{"compound": "tetragonal CoO2", "space_group": "#87", "method": "r2SCAN", "formation energy [eV/atom]": -1.09}
{"compound": "C2H6P2S6", "space_group": "P21/c", "method": "r2SCAN+rVV10", "incompressibility [GPa]": 11}
{"compound": "monoclinic Ni2Sc2Ge", "space_group": "#15", "method": "r2SCAN", "magnetization M [Bohr magnetons per atom]": 0.00}
{"compound": "rhombohedral HfMgO3(11-20) surface", "space_group": "#161", "method": "band alignment (HSE06, as a correction to r2SCAN+rVV10)", "remark": "about 0.4 eV less on a face of like energy", "HSE06 minimum band offset relative to rutile TiO2 [eV]": 0.07, "hole barrier height from rutile TiO2 (HSE06) [eV]": 0.07}
{"compound": "HfSiO4", "space_group": "I41/amd", "system": "(100) surface", "method": "band alignment in G0W0 (on r2SCAN's bands)", "G0W0 electron affinity of the most stable surface [eV]": 1.60}
{"compound": "Zn16PbSi16Sb31", "space_group": "C2", "system": "(100) surface", "method": "r2SCAN", "surface energy γ [J m⁻²]": 0.68}
{"compound": "monoclinic Ni7Ta2(130) surface", "space_group": "#12", "system": "non-spin-polarized", "method": "r2SCAN", "surface energy γ [J m⁻²]": 2.60}
{"compound": "VSi23O48", "space_group": "C2", "method": "r2SCAN", "incompressibility [GPa]": 37}